Computed values

lanthanum oxybromide (LaOBr) (space group P4/nmm, no. 129)
functional: HSE06 hybrid DFT
formation enthalpy: -3.17 eV per atom

LaPb2Bi2 (space group R-3m)
functional: r2SCAN meta-GGA
formation enthalpy: -0.40 eV per atom

BaBeSiO4 (space group P63, no. 173), spin polarisation off
functional: r2SCAN meta-GGA
formation enthalpy: -3.19 eV per atom

Ca2BiVO6 (space group Cmc21, no. 36)
functional: r2SCAN meta-GGA
formation enthalpy: -2.71 eV per atom

Ag2CdSnSeS3 (space group Cm, no. 8)
functional: r2SCAN+rVV10
formation enthalpy: -0.42 eV per atom

NaNbO2 (space group P63/mmc, no. 194)
functional: r2SCAN meta-GGA
formation enthalpy: -2.49 eV per atom

Zr5Sn2C3 (space group R-3m, no. 166)
functional: r2SCAN meta-GGA
formation enthalpy: -0.92 eV per atom

SmCu4Be (space group P-6m2, no. 187)
functional: r2SCAN meta-GGA
formation enthalpy: -0.14 eV per atom

SrTi8Sn15O32 (space group Cm, no. 8)
functional: r2SCANh
formation enthalpy: -2.27 eV per atom

Sc5Sn3 (space group P63/mcm, no. 193)
functional: r2SCAN+rVV10
formation enthalpy: -0.78 eV per atom

CuGeAsTe (space group Pmn21, no. 31)
functional: r2SCAN+rVV10
formation enthalpy: -0.07 eV per atom

Cs3Co(NO2)6 (space group Fm-3)
functional: r2SCAN+rVV10
formation enthalpy: -0.90 eV per atom